r2SCAN shifted to the HSE06 gap gives La3RhO7 (Cmcm) a refractive index in the long-wavelength limit of 2.67, an optical permittivity ε_opt of 7.16, an index of refraction n for 589 nm light of 3.01, a static electronic birefringence of 0.127, a birefringence Δn at 589 nm of 0.192 and a threshold energy for direct absorption of 1 per micrometer of 1.25 eV.
r2SCAN shifted to the HSE06 gap predicts that Hg2OsF8 (P-1) has a refractive index in the long-wavelength limit of 2.04, an optical permittivity ε_opt of 4.17, an index of refraction n for 589 nm light of 1.79, a static electronic birefringence of 0.675, a birefringence Δn at 589 nm of 0.172 and a threshold energy for direct absorption of 1 per micrometer of 1.50 eV.